Computed values

rhombohedral Fe$_{2}$CoPd (R3m) / PBE / volume: 12.8 A^3/atom
trigonal Cd$_{3}$S$_{2}$Se (P-3m1) / MACE-MPA-0 (machine-learned potential) / volume: 21.8 A^3/atom
Ti3VO8 (C2/m) / PBEsol / volume: 10.2 A^3/atom
trigonal GaB$_{2}$As$_{2}$Sb (P3m1) / PET-OMAD-S (machine-learned potential) / volume: 18.0 A^3/atom